{"compound": "cubic W7Co", "space_group": "Im-3m", "method": "DFT-r2SCAN", "net moment [μB per atom]": 0.29}